Computed values

r²SCAN predicts that K$_{3}$B$_{6}$O$_{10}$Cl (R3m) has a shear modulus of 36.8 GPa, a Young's modulus of 90.9 GPa, a Poisson ratio of 0.23, a density of 2.42 g/cm³, a hydrostatic bulk modulus of 53.6 GPa and a universal anisotropy index of 1.7. Experimentally, K3B6O10Cl (R3m) has a density of 2.428 g/cm³ (calculated from X-ray cell, X-ray diffraction). r²SCAN gives CuBC$_{4}$N$_{4}$ (P$\bar{4}$3m) a shear modulus of 7.4 GPa, a Young's modulus of 21.3 GPa, a Poisson ratio of 0.45, a density of 1.90 g/cm³, a hydrostatic bulk modulus of 68.1 GPa and a universal anisotropy index of 0.97. Experiment gives CuBC4N4 (P-43m) a density of 1.849 g/cm³ (from X-ray cell). r²SCAN gives CoAl$_{3}$ (Pnma) a shear modulus of 56.6 GPa, a Young's modulus of 148 GPa, a Poisson ratio of 0.31, a density of 4.14 g/cm³, a hydrostatic bulk modulus of 123 GPa and a universal anisotropy index of 2.4. r2SCAN+rVV10 gives ZrTaTe$_{4}$ (C2/m) a shear modulus of 22.8 GPa, a Young's modulus of 55.0 GPa, a Poisson ratio of 0.21, a density of 7.49 g/cm³, a hydrostatic bulk modulus of 28.5 GPa and a universal anisotropy index of 1.4. r²SCAN predicts that CaYNi$_{4}$Sn$_{2}$ (P$\bar{6}$m2) has a shear modulus of 39.1 GPa, a Young's modulus of 97.9 GPa, a Poisson ratio of 0.25, a density of 6.72 g/cm³, a hydrostatic bulk modulus of 53.3 GPa and a universal anisotropy index of 1.2. r²SCAN gives NbNiP$_{2}$ (Pnma) a shear modulus of 106 GPa, a Young's modulus of 267 GPa, a Poisson ratio of 0.26, a density of 6.46 g/cm³, a hydrostatic bulk modulus of 183 GPa and a universal anisotropy index of 0.21. When it is measured, the density is 6.25 g/cm³ (orthorhombic, directly measured density). r2SCAN+rVV10 gives C$_{4}$H$_{6}$Cl$_{4}$N$_{2}$Te (P$\bar{1}$) a shear modulus of 5.5 GPa, a Young's modulus of 14.2 GPa, a Poisson ratio of 0.28, a density of 2.22 g/cm³, a hydrostatic bulk modulus of 10.3 GPa and a universal anisotropy index of 0.98. r2SCAN+rVV10 predicts that C$_{13}$H$_{17}$BCl$_{2}$N$_{2}$ (Cc) has a shear modulus of 4.2 GPa, a Young's modulus of 11.1 GPa, a Poisson ratio of 0.33, a density of 1.39 g/cm³, a hydrostatic bulk modulus of 10.4 GPa and a universal anisotropy index of 0.67. r2SCAN+rVV10 gives ZrSe$_{2}$ (P6$_{3}$mc) a shear modulus of 19.9 GPa, a Young's modulus of 49.8 GPa, a Poisson ratio of 0.25, a density of 5.30 g/cm³, a hydrostatic bulk modulus of 27.4 GPa and a universal anisotropy index of 5.6. In experiments on ZrSe2 (hexagonal, P-3m1), the density is 5.48 g/cm³. r2SCAN+rVV10 gives Ge$_{2}$Sb$_{2}$S$_{5}$ (P$\bar{3}$m1) a shear modulus of 19.0 GPa, a Young's modulus of 46.9 GPa, a Poisson ratio of 0.23, a density of 4.44 g/cm³, a hydrostatic bulk modulus of 24.6 GPa and a universal anisotropy index of 2.2. r²SCAN gives Zr$_{2}$AlN (R$\bar{3}$m) a shear modulus of 86.1 GPa, a Young's modulus of 216 GPa, a Poisson ratio of 0.25, a density of 5.65 g/cm³, a hydrostatic bulk modulus of 145 GPa and a universal anisotropy index of 0.93. r²SCAN predicts that La2Ir2Ge (C2/c) has a shear modulus of 31.8 GPa, a Young's modulus of 86.8 GPa, a Poisson ratio of 0.37, a density of 11.1 g/cm³, a hydrostatic bulk modulus of 109 GPa and a universal anisotropy index of 0.39.